Computed values

PW91 run on CrTiCa2O6 [P4/mmm] finished: theoretical electronic band gap = 0.0 eV
HSE06@PBE run on Al2GaP3 [P3m1] finished: theoretical electronic band gap = 2.3 eV